Computed values

Ir2Ni3 in R-3m was studied in PET-OMat-S (machine-learned potential), where its atomic volume equals 12.6 Å³ per atom.
When TiO2 (brookite, Pbca) is measured, the mean surface energy is 1 J/m² (calorimetry). Within Buckingham (force field), the (010) brookite titanium dioxide surface (film 9.2 angstroms in thickness) is found to have a specific surface energy of 2.17 J/m².
Within PET-MAD-S 1.6 (machine-learned potential), a neutral vacancy on the hafnium sublattice (next to 6 S) in a sheet of Hf2SnS5Se (27-atom supercell, elemental reference states) is found to have an energy of formation of 7.76 eV.
the (101) tetragonal thallium monosulfide surface in I4/mcm (film 10.2 angstroms in thickness) was studied in PBEsol, where its specific surface energy equals 0.32 J/m².
Within TM, Zr2TaWSi2 in Pmn2_1 (remark: doubtful: it includes the strain energy of another functional's geometry) is found to have an E_f of -0.83 eV/atom.
La3O8 in P-31m was studied in PBEsol, where its electronic density of states near the Fermi level (within about 0.4 eV) equals 1.629 states/eV per atom.
Within HSE06, the (010) In2AlF6 surface in C2/m (film 14.5 angstroms in thickness) is found to have an electronic density of states near the Fermi level (within about 0.2 eV) of 0.046 states/eV per atom.
ZnPb3S4 in P-1 was studied in LDA, where its calculated energy gap equals 0.67 eV.
Within optB88-vdW, a neutral vacancy on the tin sublattice (next to 3 Au and 1 Cu) in Au4CuInSn6 in P1 (supercell of 24 atoms) is found to have an electronic density of states near the Fermi level (within about 0.4 eV) of 0.420 states/eV per atom.
Within HSE06, the (101) surface of CaWO4 in I41/a (9.5 Å film) is found to have an electron affinity χ of 1.33 eV.
K3NaCu4S4 in C2/m was studied in PET-MAD-S 1.6+D3(BJ) (machine-learned potential), where its polycrystalline transverse sound velocity equals 2.875 km s⁻¹ and its Θ_D (elastic) equals 349.1 K.
Ge3Sb2Se2Te4 in Cm was studied in r²SCAN+rVV10, where its calculated ε(lowest unoccupied) − ε(highest occupied) equals 0.114 eV.
the (010) NiSn2 surface in Pnma (film 4.0 angstroms in thickness) was studied in HSE06 (remark: doubtful: it includes the strain energy of another functional's geometry), where its specific surface energy equals 0.87 J/m².
Within HSE06+D3(BJ), Te substituting for S (site 1 of 7) in Hf3ZrS7Se in P3m1 (1 in 28) is found to have a calculated largest E_g near the Fermi energy of 1.021 eV and a calculated ε(lowest unoccupied) − ε(highest occupied) of 1.021 eV.
A neutral Sb-on-Pt antisite in MgPt4PdSb in P4/mmm (28-atom cell) was studied in LDA, where its electronic density of states near the Fermi level (within about 0.4 eV) equals 0.345 states/eV per atom.
KNa3H4S4 in P1 was studied in HSE06, where its strong optical absorption onset E_onset at 10 μm⁻¹ equals 5.497 eV, its reflectivity at 589 nm equals 6.258 %, its index of refraction at 589 nm equals 1.667, its extinction coefficient k at 589 nm equals 0.000, its index of refraction at 193 nm equals 2.245 and its extinction coefficient k at 193 nm equals 0.340.
the (0001) Ta3Te4 surface in P6_3/m (film 8.9 angstroms in thickness) was studied in PBEsol, where its work function φ equals 4.34 eV.
Ti2Ni in Fmmm was studied in r2SCAN, where its density equals 5.920 g/cm^3, its average distance from each atom to its closest neighbor equals 2.604 Å and its mean separation ⟨d⟩ between nickel and its 8 closest neighbors equals 2.605 Å.
A neutral lithium antisite on the calcium site in LiCa2NSe in P4/mmm (supercell of 40 atoms) was studied in AK13 (remark: doubtful: the moment doesn't fit the electron count, so bands are partly filled on this k-mesh), where its total spin magnetic moment of the cell equals 0.558 μB and its highest spin moment of any atom equals 0.127 μB.
Within MS-B86bl, Hf4C3 in R-3m (remark: doubtful: it includes the strain energy of another functional's geometry) is found to have an E_f of -0.89 eV/atom.
Sc4Bi4Te3Se in I4mm was studied in r2SCAN, where its E_f equals -0.87 eV/atom.
the (10-10) Au2Cu surface in P-62m (film 6.5 angstroms in thickness) was studied in r²SCAN+D3(BJ), where its work function φ equals 5.05 eV.
The (001) surface of Fe4Pt3Pd2 in C2/m (7.7 Å film) was studied in PBEsol, where its specific surface energy equals 2.45 J/m².
Within r²SCAN+rVV10, the (010) surface of LaCo2Zn5 in Immm (7.2 Å film) is found to have a specific surface energy of 1.52 J/m².